Simulation summary

Crystal	Space group	Case	Method	Remark	Mean density of states in a window of roughly ±0.4 eV centred on EF [states/eV per atom]
BaLaCuO₄	I4mm, #107	-	HSE06	-	0.199
La₂Pd₃IrSn₄	C222, #21	Ni atom occupying a Pd lattice site (4-fold site), site fraction 1/9	PBEsol	-	0.604
CaZnSi	P6₃/mmc, #194	neutral Ca vacancy, 54-atom supercell	HSE12	doubtful	0.143
W₃P	C2, #5	-	r²SCAN+SOC	-	0.573
Zr6CuGa2	P31m	-	r²SCAN	-	1.057
TiPt₄S₃Se₇	P3m1, #156	neutral Se vacancy (site 1 of 7), 45-atom supercell	N12	doubtful: the average over energy may be far from the value at the Fermi level itself, and can even change the other way	0.304
TiNiCu4Al2	Pmmm	neutral Ni-on-Al antisite (next to 2 Al, 8 Cu and 2 Ti), 32-atom cell	LDA	-	0.629
Sc₂Mn₃Zn₄	Fmmm, #69	-	HSE06	-	0.417
WRu₃Ge₄	R3, #146	neutral Ru vacancy, 32-atom supercell	r²SCAN	-	0.561
TiTaNi2Si2	Amm2	-	optB86b-vdW	-	0.651
9R-BaRuO3	R-3m	Lu substituting for Ru (site 1 of 2), 1 in 6	SCAN+rVV10	-	0.588
ZrIr₂Pt	P4/mmm, #123	neutral Pt vacancy, 32-atom supercell	HSE06	-	0.428
BaTeS2	P4mm	-	r²SCAN-L	-	0.190
ZrPtAl	P-62c	Ir substituting for Pt (next to 6 Al and 3 Zr), 1 in 12	HSE03	-	0.364
Rh2PdZn9	P4/mmm	-	vdW-DF-C09	-	0.384
Zr₂PtGa₃	P6₃/mmc, #194	neutral Ga vacancy, 36-atom supercell	HSE06	-	0.632